Computed values

Formula; System; Method; Remark; Result
slab model of the orthorhombic Pca21 HfO2 (101) surface (free-standing, 8 cation layers); polar axis c, with 1 × (O²⁻ added on the positive face and O²⁻ taken off on the negative face) per 36 Å² cell; one-shot HSE06 on r2SCAN+rVV10 orbitals and geometries; not checked against measurements; "relative energy of the parent bulk polymorph, referenced to bulk monoclinic P21/c 71.9 meV per cation; shift in bulk-based ionization potential from the bare-slab value (averaged over both surfaces) -0.65 eV"
slab model of the orthorhombic Pca21 Hf0.5Zr0.5O2 (001) surface (free-standing, 6 cation layers); polar axis c, Hf and Zr in alternate planes, 1×2 cell, with 1 × (OH⁻ added on the positive face and H⁺ added on the negative face) per 53 Å² cell; HSE06 on r2SCAN+rVV10 geometries; not checked against measurements; relative energy of the parent bulk polymorph, referenced to bulk monoclinic P21/c 67.1 meV per cation
slab model of the orthorhombic Pca21 ZrO2 (001) surface (free-standing, 2 cation layers); polar axis c, with 1 × (OH⁻ added on the positive face and H⁺ added on the negative face) per 27 Å² cell; HSE06 on r2SCAN+rVV10 geometries; not checked against measurements; relative energy of the parent bulk polymorph, referenced to bulk monoclinic P21/c 62.7 meV per cation